Computed values

formula; symmetry; system; functional; remark; highest phonon wavenumber at q = 0 (without LO–TO splitting) [cm⁻¹]
AlGa3As4; Pmm2, no. 25; -1% (100) biaxial strain; PBEsol; without LO-TO splitting; 368